Simulation summary

Compound; Symmetry; System; Theory; Calculated band-gap energy [eV]
Fe8Rh3Pd; No. 71; -; r2SCAN; 0.00
Sc3ZrN4; No. 13; -; r2SCAN; 0.00
Fr4MnCl6; No. 167; -; r2SCAN+U; 3.93
Zn3BN3; No. 148; -; r2SCAN; 1.40
Ca5P3; No. 12; -; HSE06; 0.00
Ag4Hg3Sn2Se9; P1; -; GW (G₀W₀@HSE06); 1.26
ordered Sn0.125Ge0.875P2; No. 6; start: r²SCAN; GW (G₀W₀@r2SCAN); 1.80
Cd7CoCr22S40; No. 5; -; HSE06; 1.50
Y3S5; No. 3; -; r2SCAN+rVV10; 0.00
Ba2CrMn2P2O2; No. 123; -; HSE06; 1.22
BaAl2ZrO6; No. 60; -; r2SCAN; 4.91
In2GeSe2; No. 160; -; r2SCAN; 0.77